Computed values

Calculations on Ca4Ag2AuBi (R-3m, No. 166) with PET-OMat-S (machine-learned potential) (remark: doubtful: the cell and its end members may not have kept one structure) yield a ΔH_mix relative to Ca4Ag3Bi (R-3m) and Ca4Au3Bi (R-3m) of -0.356 meV per atom.